Simulation summary

cubic LiGaSi (F-43m) | hybrid DFT (HSE06) | computed band gap: 0.55 eV
monoclinic Cu2SnSe2S (Cc), temperature: 300 | Boltzmann equation in the hybrid HSE06 | average κL at 300 K (HSE06, BTE): 2.43 W/m-K | HSE06 Boltzmann-transport lattice thermal conductivity κl along the poorest-conducting direction at 300 K: 2.36 W/m-K | ratio of maximum to minimum directional lattice thermal conductivity at 300 K from the Boltzmann transport equation with HSE06: 1.08 | mean frequency-normalised phonon linewidth at 300 K from HSE06 Boltzmann transport: 5.54 % | κC/(κP + κC) at 300 K (phonon BTE, HSE06): 6.84 %
tetragonal Ag2ZnSiTe4 (I-4) | hybrid DFT (HSE06) | computed smallest direct gap: 1.52 eV | computed SOC-corrected band gap: 1.30 eV
CaCu5-type GdFe5 | r2SCAN+DMFT at 600 K with a fixed double counting | relative change in resistivity for a tenfold reduction in the assumed scattering rate: 8 % | DMFT power factor in the paramagnetic state at 600 K: 0.1 μW/(cm K²) | κel (DMFT, PM phase, T = 600 K): 14.8 W/m-K
cubic distrontium germanide (Fm-3m), element: Ge | r2SCAN, harmonic | frequency of the lowest-lying optic mode at the Brillouin-zone centre (r²SCAN, imaginary taken as negative): 121 cm^-1 | maximum Γ-point phonon frequency ω_max (r²SCAN, no non-analytic term correction): 124 cm^-1 | minimum r2SCAN phonon frequency at cell-doubling zone-boundary points (negative if imaginary): 39 cm^-1 | largest-magnitude imaginary frequency in the r2SCAN phonon spectrum (shown as negative, 0 if none): 0 cm^-1 | maximum phonon frequency (r2SCAN): 162 cm^-1 | r²SCAN mean phonon frequency: 102 cm^-1
orthorhombic Ca3Cu4Si4 (Immm) | isotropic Eliashberg theory in r2SCAN | r2SCAN-based critical temperature within the isotropic Migdal–Eliashberg formalism: 0.1 K
orthorhombic CaHf3O (Cmcm) | the Boltzmann equation for a metal (r2SCAN, scaled by Ziman's formula, with PBEsol's spin-orbit correction) | phonon contribution to the resistivity at 77 K from Ziman's formula with the r2SCAN functional and any spin-orbit coupling (SOC) correction: 8.79 uOhm cm
rhombohedral Zr4C3N (R-3m) | DFT (r2SCAN) | ρ_calc: 6.70 g cm⁻³ | energy relative to competing phases: 7 meV/atom | atomisation energy per atom: 7.58 eV atom⁻¹ | D(EF): 0.14 per eV per atom
InGeO2 (R-3m) | DFT (r2SCAN) | ρ_calc: 6.26 g cm⁻³ | energy relative to competing phases: 277 meV/atom | atomisation energy per atom: 4.21 eV atom⁻¹ | D(EF): 0.12 per eV per atom
tetragonal Pt8Zn (I4/mmm), (211) slab | DFT (r2SCAN) | E_surf: 1.87 J/m2
tetragonal Cd3BeTe4 (I-42m) | DFT (r2SCAN) | formation energy from the elements: -0.52 eV atom⁻¹
monoclinic Ni2Te3O8 (C2/c) | hybrid DFT (HSE06) (remark: with a line 92% as strong at 511 cm⁻¹) | ν (strongest IR line, HSE06): 705 cm^-1
rhombohedral Gd3Ir7B2 (R-3m) | DFT (r2SCAN) | ρ_calc: 16.06 g cm⁻³ | energy relative to competing phases: 31 meV/atom | atomisation energy per atom: 6.96 eV atom⁻¹ | D(EF): 0.81 per eV per atom
rhombohedral Sb2Te2S (R-3m) | AMSET without the carriers' screening of phonons (r2SCAN's bands fitted to HSE06's, with spin-orbit coupling) | AMSET thermopower at 600 K for 10¹⁹ cm⁻³ hole doping: 198 uV/K | inverse hole lifetime due to polar phonons in the impurity-free crystal at 600 K: 61.6 per ps | POP share of the total hole scattering rate at 600 K (pure crystal): 95 % | electrical conductivity σ computed with AMSET for 10¹⁹ cm⁻³ hole doping at 600 K: 164 S/cm
orthorhombic Li3Sr3Cd (Imm2) | DFT (r2SCAN) | root-mean-square band velocity at EF: 4.93 10⁵ m/s | Drude plasma frequency for E ∥ a: 3.17 eV | intraband plasma frequency for b-axis polarisation: 3.79 eV | Drude plasma frequency for E ∥ c: 3.45 eV
tetragonal Ba4Mo3O10 (I4/mmm) | r2SCAN+U | maximum on-site magnetic moment: 1.06 μ_B | spontaneous magnetization: 0.00 T | energetic preference for ferromagnetism over the lowest-lying alternative ordering: -142 meV per magnetic atom
tetragonal TiIn (P4/mmm) | DFT (r2SCAN) | shear elastic modulus: 57 GPa | Young's modulus: 143 GPa
trigonal Cd5Te4Se (P3m1) | r2SCAN+rVV10 | maximum acousto-optical figure of merit n⁶p²/(ρv³) for longitudinal sound waves: 14.50 10⁻¹⁵ s³/kg | Brillouin figure (n⁷p²/ρv)_max: 15.4 10⁻⁹ m² s/kg | orientation-averaged dn/dp: -7.41 10⁻³ per GPa | maximum stress-optic constant C: 39.7 per TPa
tetragonal Li2Ag7Ga3 (I4/mmm) | linear response in PBEsol | electron-phonon coupling parameter λel-ph: 0.49
trigonal manganese antimonate (P321), (03-32) slab | r2SCAN+U | E_surf: 1.30 J/m2
tetragonal MnFe3Al4 (P4/mmm) | DFT-PBEsol | cell volume per atom: 11.8 Å³ per atom
tetragonal La2Sc2Si2O (I4/mmm) | DFT-PBEsol | formation energy from the elements: -1.48 eV atom⁻¹
hexagonal La3CuSiSe7 (P6_3) | r2SCAN+rVV10 | lattice contribution to the thermal conductivity at 300 K, maximized over direction (Boltzmann equation, r2SCAN functional): 2.18 W/m-K
chalcopyrite copper gallium telluride, temperature: 600, carriers: electrons, doping: 19 | r2SCAN's bands with HSE06's correction to the gap (with spin-orbit coupling) | computed SOC-corrected band gap: 1.15 eV; vs measured: CuGaTe2 (chalcopyrite, I-42d): band gap 1.23 eV